First-principles data

| crystal | space group | case | method | remark | result |
|---|---|---|---|---|---|
| ordered Hf₀.₅Zr₀.₅O₂ | No. 7 | Ga-W pair (Ga_Hf–W_Hf), ordered alloy, lowest-energy configuration for each charge state | DD-r²SCAN | not checked against measurements | donor level (+1/0) above Ev 3.62 eV; pressure coefficient of the (+1/0) charge transition level with respect to the valence band edge 5 meV/GPa; pressure coefficient of EC − ε(+1/0) 8 meV/GPa |
| zircon-type HfSiO₄ | - | Rh substitutional on Si (Rh_Si) | DD-RSH-CAM | less sure for a partly filled d or f shell | double donor level (+2/+1) above Ev 1.56 eV; double donor level (+2/+1) below Ec 7.34 eV; donor level (+1/0) above Ev 2.43 eV; donor level (+1/0) below Ec 6.47 eV; acceptor level (0/-1) above Ev 4.10 eV; acceptor level (0/-1) below Ec 4.80 eV |